Calculated properties

Q: What does r²SCAN+rVV10 give for the (10-10)-plane 180° domain wall of wz-SiC (the zigzag inversion boundary IDB*, at +2% biaxial strain across the polar axis)?
A: The mean Si bond length inside a domain is 1.908 Å, the mean bond length of Si at the wall is 1.901 Å and the ⟨d(Si)⟩, saddle point of wall motion is 1.891 Å.